Computed values

Crystal; Space group; Case; Functional; Remark; Result
Nb4N3; I4/mmm; Sc on Nb's site, the lowest of the inequivalent sites; DFT (r2SCAN); -; "Bader charge on Sc 1.69 e; μ(Sc) 0 Bohr magnetons; trace of the relaxation volume tensor 1.2 Å³; minimum Sc-N distance 2.16 angstrom"
monoclinic hafnium oxide; -; Si-Si pair (Si_Hf–Si_Hf), charge +1, spin 1/2, about C1 symmetry, nucleus: Hf with 7 O at 2.03 to 2.27 Å, 3.39 Å from the atom with the most spin; hybrid DFT (HSE06); -; "spin density integrated over the atom's Voronoi cell -0.002 electrons; d-projected spin magnetization within the atom's PAW sphere -0.003 electrons"
OH-terminated α-cristobalite SiO2(101) with 4.9 OH nm⁻² as single silanols; -; "reaction O-Zr(NMe2)(OH)2* + H2O → O-Zr(OH)3* + HNMe2 (co-reactant's ligand exchange; following O-H* + Zr(NMe2)4 → O-Zr(NMe2)3* + HNMe2 and then O-Zr(NMe2)3* + H2O → O-Zr(NMe2)2(OH)* + HNMe2 and then O-Zr(NMe2)2(OH)* + H2O → O-Zr(NMe2)(OH)2* + HNMe2; the grafted Zr is bonded to one O and one OH of the surface), simulation cell of area 1.63 nm²"; transition-state theory on HSE06-D3(BJ)//r²SCAN+rVV10; r2SCAN+rVV10 missed its lab check on barriers; "log10(k/s⁻¹) from the adsorbed state at 100 °C 8.9; log10(k/s⁻¹) from the adsorbed state at 200 °C 9.9; log10(k/s⁻¹) from the adsorbed state at 300 °C 10.6; log10(k/s⁻¹) from the adsorbed state at 400 °C 11.0"
amorphous Ga-Zn oxide (Ga:Zn = 1:2); -; "Zn atom (bonded to 4 O; 3.36 Å from the defect) at an O vacancy (charge +2; the missing O was bonded to 1 Ga and 3 Zn; nearest metals Zn at 2.1 Å, Ga at 2.3 Å, Zn at 2.5 Å, Zn at 2.7 Å and Zn at 2.9 Å)"; LAK on r²SCAN geometries; "such values missed their lab check; a learned potential made the glass; includes a lasting rearrangement of the glass"; ⁶⁷Zn NQCC (C_Q) -21.3 MHz
silicon vacancy (V_Si) near the interface of SiO2 with (001)-oriented Si0.75Ge0.25 coherently strained to silicon; -; depth in Si0.75Ge0.25 = 3.5 Å relative to interface 1, first-shell neighbours 1×Ge, 3×Si; TASK; "one site in one model; a nearby site is lower; a lower state of another sort isn't counted; includes a wider rearrangement of the stack; not converged with the cell's size; the same calculation in HSE06 missed its lab check"; "effective U for charge state 0 0.84 eV; effective U for charge state -1 0.07 eV"
thermal ALD of Mo on Mo(111) from MoCp(CO)2(NO), then H2; -; doses: 10 Pa for 2 s then 100 Pa for 10 s, with 5 s purges; a mean-field microkinetic model on r²SCAN+rVV10//rev-vdW-DF2 (worse than guessing on published processes); "this model missed its lab check; the precursor already loosens a ligand as it lands; the model has no sink for the precursor's carbon, so any that stays limits growth; no growth of Mo, with solid MoC favoured; that may be false, as this functional puts deposition too far uphill"; "net growth per cycle (GPC) of Mo at 200 °C 0.00 atoms/nm²; net growth per cycle (GPC) of Mo at 300 °C 0.00 atoms/nm²; net growth per cycle (GPC) of Mo at 400 °C 0.0061 atoms/nm²"
AlN(10-10) with each topmost Al capped by one NH2 and each topmost N by one H; -; etch step *Al + *NH2 + HCl(g) + H2O(g) → *Al-Cl + H2O(g) + NH3(g) (HCl turning NH2 into NH3, with H2O as the proton's relay), in-plane cell area of 0.93 nm²; rev-vdW-DF2//r²SCAN+rVV10; "not checked against measurements; a higher saddle may lie on the way; the saddle covers only a later part of the step"; "reaction barrier relative to the initial structure of the pathway 1.27 eV; ΔE‡ measured from the separated reactants -0.93 eV; effective barrier (largest energy rise from an earlier to a later state along the pathway, including desorption) 1.32 eV"
indium gallium oxide (amorphous, 1 In per 2 Ga); -; "O atom (bonded to 1 In and 2 Ga; to 1 In and 3 Ga without the defect; 3.05 Å from the defect) at an O vacancy (charge +2; the missing O was bonded to 2 In and 1 Ga; nearest metals In at 2.2 Å, In at 2.3 Å, Ga at 2.8 Å, Ga at 3.3 Å and Ga at 3.5 Å)"; HSE06 on r²SCAN geometries; "such values missed their lab check; a learned potential made the glass; includes a lasting rearrangement of the glass"; oxygen-17 quadrupolar coupling C_Q 4.60 MHz
reaction Al(EtCp)Cl2* → Al(EtCp)Cl* + Cl* on Al-terminated Ni2Al3(10-11); -; -; optB88-vdW//rev-vdW-DF2; the same calculation in rev-vdW-DF2 missed its lab check; "barrier height from the adsorbed reactant to the transition state 0.26 eV; transition-state energy referenced to the vapor-phase reactant -2.43 eV"
In-Ga-Zn oxide (amorphous, 5:1:6 metal atomic ratio); -; "O atom (neighbours Zn at 2.03 Å (which has 4 O), In at 2.14 Å (3 O), In at 2.17 Å (5 O), In at 2.21 Å (6 O); 3.26 Å from the defect) at an O vacancy with one H 2.7 Å away (charge 0; as H on metal; the missing O was bonded to 2 In and 2 Zn; the metals nearest to the vacant site are In at 2.0 Å, Zn at 2.0 Å, In at 2.2 Å, Zn at 2.7 Å and Ga at 3.6 Å)"; DFT (r2SCAN); "not checked against measurements; a learned potential made the glass; this form is never the stable one in HSE06"; "contact hyperfine parameter for O-17 -43.6 MHz; smallest-magnitude principal value of the ¹⁷O hyperfine tensor -34.8 MHz; principal ¹⁷O HFCC (middle in magnitude) -34.9 MHz; principal value of A(¹⁷O) with the largest magnitude -61.1 MHz"
wurtzite ZnO; P63mc; Ag on Zn's site next to interstitial Li, charge +1, Cs symmetry, local vibrational mode: the highest of 5; DFT (r2SCAN); its lab check passed, but had no case like this; "ω_harm 701 cm-1; harmonic mode frequency ω (defect Li as ⁶Li instead of ⁷Li) 742 cm-1"
In-Ga-Zn oxide (amorphous, 3:2:1 metal atomic ratio); -; "O atom (bonded to 2 In, 1 Ga and 1 Zn; 2.85 Å from the defect) at an O vacancy (charge +2; the missing O was bonded to 1 In, 1 Ga and 1 Zn; nearest metals In at 2.2 Å, Ga at 2.5 Å, Zn at 2.7 Å, Zn at 2.7 Å and In at 3.5 Å)"; DFT (r2SCAN); "not checked against measurements; a learned potential made the glass; without the cell's charged background, about 0.2 eV higher per unit of positive charge; with the core hole its sign may differ"; "initial-state chemical shift of the O 1s binding energy from its mean in the defect-free film 0.38 eV; O 1s BE shift (initial state only, same atom, defective minus pristine) 0.26 eV"
adsorbed Pt monomer on Ir(111) stretched biaxially by 3%; -; -; r²SCAN+rVV10; the program warned about an electronic state; "shortest adatom–Ir bond length at the global-minimum site 2.50 angstrom; vertical adatom height in the most favourable adsorption site, referenced to the clean surface's outermost atom 1.72 angstrom; q_Bader at the most stable adsorption site -0.18 e; adatom local spin magnetic moment, magnitude, by Hirshfeld analysis at the energetically most favourable site 0.00 Bohr magnetons"
gallium nitride (GaN); -; As-B pair (As_N–B_Ga), charge +1, spin 1/2, about Cs symmetry, nucleus: Ga with 4 N at 1.95 to 2.10 Å, 3.12 Å from the atom with the most spin; PBEsol on HSE06 geometries; the isotropic part lacks core polarization; "isotropic hyperfine parameter a(⁶⁹Ga) -12.2 MHz; anisotropic part (A∥ − a_iso)/2 of the ⁶⁹Ga hyperfine interaction 1.92 MHz"
amorphous HfSiO4; -; reaction Si-O + CH3OH → Si-OCH3 + H-O of one molecule with one Si-O bond, at one 1.59 Å bond picked for a low product, with the attacked Si bonded to 4 O, and the leaving O to 1 Si and 1 Hf at an angle of 103° to the bond, at the transition state; r²SCAN+rVV10; "a learned potential made the glass; leaves out any barrier to the bond's final parting"; "partial charge of the attacked silicon from Bader analysis 3.24 e; net Bader charge on the departing O -1.41 e; Bader charge of the oxygen from the molecule -1.31 e; transferred-H Bader charge 0.64 e"
the reaction AlH2(Cp)* → AlH2* + (Cp)* on Al/Ru-terminated RuAl(110); -; -; rev-vdW-DF2; "this method missed its lab check; an adsorbate's ring lies on the surface, and has nearly left its metal; only an estimate, as no saddle converged; further bonds break past the saddle"; barrier height from the adsorbed reactant to the transition state 0.76 eV